First-principles data

We ran TASK on r2SCAN+rVV10 geometries on a shorted thin-film capacitor of wurtzite-structured Al0.67Sc0.33N(0001) with Ti-terminated TiN(111) as top and bottom electrodes (8 cation planes thick, ordered alloy with zigzag chains of the rarer cation, rock-salt TiN strained to fit the film, single domain, with Al in place of the metal of the electrode's first plane at its top interface, polarized away from the top interface) (remark: the same calculation in HSE06 missed its lab check; the electrode is strained by up to 5.6%; an interface reacted) and found that its electron Schottky barrier height with polarization pointing away from the interface is 0.91 eV, its conduction-band offset from the electrode Fermi level (P toward the interface) is 2.06 eV, its EF − EV at the interface that the polarisation points away from is 3.03 eV and its EF − EV at the interface that the polarisation points towards is 1.87 eV.